Computed values

DFT (r2SCAN) gives AlRu2O6 in P42/mnm a density of 6.02 g/cm³, an energy above competing phases of -7 meV/atom, a cohesive energy of 5.42 eV/atom and a states at Fermi level of 0.08 per eV per atom.

DFT (r2SCAN) predicts that Co20Al3B6 in Fm-3m has a density of 7.83 g/cm³, an energy above competing phases of 34 meV/atom, a cohesive energy of 5.11 eV/atom and a states at Fermi level of 0.86 per eV per atom.

r2SCAN+rVV10 gives Ga2Te3 in Cc a density of 5.56 g/cm³, an energy above competing phases of -4 meV/atom and a cohesive energy of 3.10 eV/atom. As measured, Ga2Te3 (F-43m) has a cohesive energy of 3.04 eV per atom (heats of formation). As measured, Ga2Te3 (α, F-43m) has a density of 5.57 g/cm³ (300 K).

DFT (r2SCAN) predicts that CaLaPt in P4/mmm has a density of 6.22 g/cm³, an energy above competing phases of 8 meV/atom, a cohesive energy of 4.78 eV/atom and a states at Fermi level of 0.69 per eV per atom.

r2SCAN+rVV10 predicts that tetragonal Na3PS4 in P-421c has a density of 2.28 g/cm³, an energy above competing phases of -51 meV/atom and a cohesive energy of 3.47 eV/atom. Experiment gives Na3PS4 (cubic, I-43m) a density of 2.2 g/cm³ (approximate value).

DFT (r2SCAN) predicts that Al4SiC4 in Pnma (spin polarisation off) has a density of 3.04 g/cm³ and a cohesive energy of 5.70 eV/atom. Experimentally, Al4SiC4 (hexagonal, P63mc) has a density of 3.03 g/cm³.

DFT (r2SCAN) predicts that Ti4PdZn in P4/mmm has a density of 6.29 g/cm³, an energy above competing phases of -5 meV/atom, a cohesive energy of 4.37 eV/atom and a states at Fermi level of 0.70 per eV per atom.

DFT (r2SCAN) gives β-Si3N4 in P63/m a density of 3.20 g/cm³ and a cohesive energy of 6.02 eV/atom. Experiment gives Si3N4 (P63/m) a density of 3.25 g/cm³ (ceramic, 298 K, hot-pressed commercial grade, NC 132). Experiment gives Si3N4 (α, P31c) a cohesive energy of 3993.2 kJ/mol.